1. Cs2Na3LiAs2 (Pm, No. 6): WC ΔH_f -0.5 eV atom⁻¹